Calculated properties

1. SrMgInAl2 in Imm2, neutral Mg-on-Al antisite (8-fold site), 25-atom cell: HSE density of electronic states g(E) within roughly 0.4 eV on either side of the Fermi level 0.248 states/eV per atom
2. Br₃K₂Rb in #1: HSE shear modulus (VRH average) 6.66 GPa, E_Hill 17.12 GPa, mixing energy relative to RbBr and KBr in the R3m structure 4.045 meV/atom, Poisson's ratio νH in the Hill approximation 0.286, speed of sound (longitudinal, polycrystalline) 2.784 km/s, shear sound speed (polycrystalline) 1.525 km/s
3. CuO₂Rb in #15, (1 0 0) surface, 9.6-Å-thick slab: HSE CBM depth below vacuum 4.2 eV
4. MgNi2 in Fd-3m: GGA-PBEsol density of electronic states g(E) within roughly 0.4 eV on either side of the Fermi level 0.898 states/eV per atom
5. Ge₃Pt₄SiZr₄ in #6: PET-OMat-S (machine-learned potential) shear sound speed (polycrystalline) 2.625 km/s, elastic Debye temperature θD 338.3 K
6. Fe₂Nb₈PdSb₄ in #5: rev-vdW-DF2 density of electronic states g(E) within roughly 0.4 eV on either side of the Fermi level 0.801 states/eV per atom
7. alpha-Ga₂O₃ in #167, (0001) surface, 9.0-Å-thick slab: DFT-LDA theoretical band gap 2.9 eV; vs expt.: bulk Ga2O3 (α, corundum, R-3c): band gap = 5.1 eV
8. AsPdRu in #216: GGA-PBEsol density of electronic states g(E) within roughly 0.4 eV on either side of the Fermi level 0.530 states/eV per atom, shear modulus (VRH average) 73.59 GPa, E_Hill 196.8 GPa, elastic stiffness c11 340.8 GPa, elastic stiffness c12 131.3 GPa, elastic stiffness c44 57.93 GPa
9. FeSc₃Si₃ in #12, Hf_{Sc} (10-fold site), on 1 of 18 sublattice sites: r²SCAN+SOC (remark: doubtful: it includes the strain energy of another functional's geometry) ΔE_sub -0.1 eV
10. Hf2GaAs3 in P-4m2, Hg substituting for Ga, 1 in 8: r²SCAN ΔE_sub 1.1 eV
11. InSb2Se in R3m, sheet, 3 layers: r²SCAN+D3(BJ) cleaving energy 0.4 J/m2
12. Pb2SnS3, (100) film, about 8 Å thick ({110} on the underlying cubic axes), with Hg for the outermost Pb: r²SCAN+rVV10 ionization energy 5.2 eV
13. Hf5Ge3 in P63/mcm, V substituting for Ge, 1 in 12: PET-OMat-S (machine-learned potential) ΔE_sub 2.3 eV
14. CdIn2GeN4 in I-42m, neutral Cd interstitial, 32-atom cell, from the pure elements: HSE (remark: doubtful: it includes the strain energy of another functional's geometry) E_form 6.6 eV
15. Al₂CuPt₃ in #123: MACE-MPA-0 (machine-learned potential) (remark: without LO-TO splitting) top zone-centre optical mode 302 1/cm
16. Al2Co2Ni2CuAg in Cmmm: HSE density of electronic states g(E) within roughly 0.4 eV on either side of the Fermi level 0.323 states/eV per atom, spin polarisation in the vicinity of the Fermi level -4.42 %, maximum local spin moment 1.934 μB
17. AsCoNb₄ in #124, (1 0 1) surface, 3.9-Å-thick slab: r²SCAN+rVV10 theoretical band gap 0.0 eV
18. Ir3Cu4Al3 in P2/m, (100) surface, 16.9 Å film: GGA-PBEsol specific surface energy 2.0 J/m2
19. Sc2CuGa2 in C2/m, neutral Cu-on-Sc antisite (10-fold site), 30-atom cell: HSE density of electronic states g(E) within roughly 0.4 eV on either side of the Fermi level 0.397 states/eV per atom
20. Cu₄S₃SeSn₂Te₄Zn₂ in #8: r²SCAN calculated density 5.548 g/cm3, ⟨dNN⟩ 2.416 Å, a-axis lattice constant 11.61 Å, b lattice parameter 8.285 Å, c-axis lattice parameter 8.138 Å, cell angle beta (conventional cell) 90.03 °
21. AsBaFMg in #129, Si_{As}, on 1 of 8 sublattice sites: r²SCAN ΔE_sub 3.0 eV
22. AlLaMgPd₂ in #129, (1 0 0) surface, 8.5-Å-thick slab: WC density of electronic states g(E) within roughly 0.2 eV on either side of the Fermi level 0.621 states/eV per atom
23. BiLiO₆Zr₂ in #146: r²SCAN a-axis lattice constant 5.649 Å, c-axis lattice parameter 14.39 Å
24. MoTa₃ in #129, neutral V_{Mo}, supercell size: 32 atoms: PBEsol+DMFT long-time d-shell moment in the paramagnet (maximum over sites) 0.100 μB, maximum short-time (τ = 0) d-shell moment 1.712 μB